{"compound": "Co1 Zn4", "space_group": "I4/m", "method": "r2SCAN+rVV10", "largest atomic magnetic moment [μB]": 1.26, "μ_0M_s [T]": 0.18, "magnitude of the spin polarisation P at the Fermi energy [%]": 76, "magnetic energy difference ΔE = E_other − EFM (lowest-energy other order) [meV per magnetic atom]": 57}
{"compound": "Mo1 O6 V3", "space_group": "C2", "method": "HSE06", "largest atomic magnetic moment [μB]": 1.50, "μ_0M_s [T]": 0.00, "magnetic energy difference ΔE = E_other − EFM (lowest-energy other order) [meV per magnetic atom]": -78}
{"compound": "As2 Co2 Pr1", "space_group": "I4/mmm", "method": "r²SCAN", "remark": "4f moments left out; the magnetic order is undecided", "largest atomic magnetic moment [μB]": 0.99, "μ_0M_s [T]": 0.27, "magnitude of the spin polarisation P at the Fermi energy [%]": 5, "magnetic energy difference ΔE = E_other − EFM (lowest-energy other order) [meV per magnetic atom]": 0.0}
{"compound": "Ca4 Nb1 O32 V8 Zr3", "space_group": "I-42m", "method": "r²SCAN", "largest atomic magnetic moment [μB]": 0.38, "μ_0M_s [T]": 0.00, "magnetic energy difference ΔE = E_other − EFM (lowest-energy other order) [meV per magnetic atom]": -3}
{"compound": "O10 Sr1 V4", "space_group": "P-1", "method": "HSE06", "remark": "the magnetic order is undecided", "largest atomic magnetic moment [μB]": 0.69, "μ_0M_s [T]": 0.12, "magnetic energy difference ΔE = E_other − EFM (lowest-energy other order) [meV per magnetic atom]": 0.0}
{"compound": "Ge1 Te8 V4", "space_group": "F-43m", "method": "r²SCAN", "largest atomic magnetic moment [μB]": 1.98, "μ_0M_s [T]": 0.25, "magnitude of the spin polarisation P at the Fermi energy [%]": 93, "magnetic energy difference ΔE = E_other − EFM (lowest-energy other order) [meV per magnetic atom]": 5}
{"compound": "Ca1 Cr1 O8 P2", "space_group": "C2/m", "method": "r2SCAN+U", "remark": "the magnetic order is undecided", "largest atomic magnetic moment [μB]": 1.79, "μ_0M_s [T]": 0.17, "magnetic energy difference ΔE = E_other − EFM (lowest-energy other order) [meV per magnetic atom]": 0.0}
{"compound": "Au5 Mn1 Y3", "space_group": "R-3", "method": "r2SCAN+rVV10", "remark": "the magnetic order is undecided", "largest atomic magnetic moment [μB]": 4.19, "μ_0M_s [T]": 0.26, "magnitude of the spin polarisation P at the Fermi energy [%]": 7, "magnetic energy difference ΔE = E_other − EFM (lowest-energy other order) [meV per magnetic atom]": -5}
{"compound": "Mg8 O32 P8 Sr3 V1", "space_group": "P-3", "method": "PBE0", "remark": "the magnetic order is undecided", "largest atomic magnetic moment [μB]": 2.36, "μ_0M_s [T]": 0.05}
{"compound": "Hf14 O32 Ta1 Zr1", "space_group": "P1", "method": "r²SCAN", "remark": "the magnetic order is undecided", "largest atomic magnetic moment [μB]": 0.34, "μ_0M_s [T]": 0.02, "magnetic energy difference ΔE = E_other − EFM (lowest-energy other order) [meV per magnetic atom]": -1}
{"compound": "Fe1 Zn6", "space_group": "C2/m", "method": "r²SCAN", "largest atomic magnetic moment [μB]": 2.67, "μ_0M_s [T]": 0.26, "magnitude of the spin polarisation P at the Fermi energy [%]": 38, "magnetic energy difference ΔE = E_other − EFM (lowest-energy other order) [meV per magnetic atom]": 10}
{"compound": "Mn1 O8 Pd1 Sr4", "space_group": "Cmmm", "method": "r²SCAN", "remark": "the magnetic order is undecided", "largest atomic magnetic moment [μB]": 2.47, "μ_0M_s [T]": 0.20, "magnitude of the spin polarisation P at the Fermi energy [%]": 54, "magnetic energy difference ΔE = E_other − EFM (lowest-energy other order) [meV per magnetic atom]": 1}